When PuGeO4 [I4_1/a, No. 88] is calculated with r²SCAN+U, the average volume per atom is 11.9 Å^3/atom.
We ran r²SCAN+U on LiCrV4O12 [C2/c, No. 15] and found that its average volume per atom is 10.8 Å^3/atom.